Computed values

HSE06-D3(BJ)//r2SCAN+rVV10 predicts that the etch step *Ti + *OH + HF(g) + H2O(g) → *Ti-F + H2O(g) + H2O(g) (HF turning OH into H2O, with H2O as the proton's relay) on hydroxylated anatase TiO2(001) carrying 4.7 singly coordinated OH per nm² (lateral cell area of 1.28 nm²) (remark: not checked against measurements; other bonds change too) has a reverse reaction barrier with the products still adsorbed of 0.47 eV and an overall energy barrier, desorption included (largest energy rise from any state to any later state) of 1.08 eV. rev-vdW-DF2//r2SCAN+rVV10 gives the etch step F(g) → F (on its neighbour Si), with the surface's Si-Si parted (the first reaction of F• near the Ge-Si dimer bond of (*Ge)2(*SiF)GeF) on F-terminated Si0.5Ge0.5(100)-(2×1) surface with one F per dimer atom (lateral cell area of 1.22 nm²) (remark: r2SCAN+rVV10 missed its lab check on barriers; a barrierless path may exist; a lower path may exist; a structure isn't fully relaxed; another bond may react more easily; its electronic state is in doubt; one random arrangement of the alloy; semilocal DFT tends to lower or remove radicals' barriers; the etchant has already bound at the start; the saddle covers only part of the step; the saddle may be that of another motion) an Ea,rev of 0.79 eV. r2SCAN+rVV10 predicts that the etch step *Sr + *OH + HCl(g) → *Sr-Cl + H2O(g) (HCl turning OH into H2O, with its Cl going to Sr; once the site has reacted with 1 HCl) on pristine tetragonal SrTiO3(001) with SrO termination (lateral cell area of 1.21 nm²) (remark: not checked against measurements; a barrierless path may exist; a higher saddle may lie on the way; the saddle covers only a later part of the step; the saddle covers only part of the step) has a reverse reaction barrier with the products still adsorbed of 1.57 eV. r2SCAN predicts that a Si dangling bond (backed by two Si and one O) near the interface of HfO2/SiO2 on Si(001) (0.5 Å into the Si from interface 4, the lower (001) face of Si against SiO2, total charge 0, reaction: Si-H + H2S → Si-SH + H2) (remark: one path at one site in one model; the products have a lower arrangement; not checked against measurements) has an activation energy of the reverse reaction of 1.03 eV and an energy change of the reaction (products minus reactants) of 0.53 eV. HSE06 gives a Si dangling bond (backed by three Si) near the interface of Al2O3 on Si(001) (0.9 Å into the Si from interface 1, the upper (001) face of Si against Al2O3, total charge 0, reaction: Si• + HF → Si-F + H) (remark: one path at one site in one model; the released atom ends up bonded, not free; more than one step, with one saddle converged; not checked against measurements) an activation energy of the reverse reaction of 0.47 eV. r2SCAN+rVV10 predicts that the etch step (*NH)(*O)SiF2 + HF(g) + H2O(g) → (*O)SiF3···*NH2 + H2O(g) (HF adding across the Si-N back bond, with H2O as the proton's relay; once the site has reacted with 1 HF) on amorphous Si2N2O with NH2, OH and NH surface densities of 1.7, 3.4 and 3.4 nm⁻², respectively (before the step, the reacting Si has bonded neighbors F at 1.58 and 1.60 Å, O at 1.62 Å and N at 1.68 Å, simulation cell area 1.18 nm²) (remark: this method missed its lab check on barriers; a lower path may exist; its edge-sharing tetrahedra may be unusually reactive; one patch of a glass that a learned potential made; one site of one small amorphous model; other bonds change too; the surface is metastable, as it has a lower form) has an E(TS) − E(adsorbed products) of 1.36 eV. HISS gives regular In–O bond near the interface between amorphous InGaZnO4 and amorphous Al2O3 on top of it (3.3 Å into the amorphous InGaZnO4 from interface 2, total charge 0, reaction: In-O + H2 → In-H + H-O) (remark: one path at one site in one model; may include a change elsewhere in the stack; the products have a lower arrangement; not checked against measurements) an activation energy of the reverse reaction of 0.34 eV and an energy change of the reaction (products minus reactants) of 0.71 eV. HISS predicts that a near-interface N dangling bond back-bonded to three Ga for Si3N4 on polar GaN faces (0.9 Å into the GaN from interface 2, the N face, (000-1), of GaN against Si3N4, total charge 0, reaction: N• + H2 → N-H + H) (remark: one path at one site in one model; the released atom ends up bonded, not free; not checked against measurements) has an activation energy of the reverse reaction of 1.20 eV.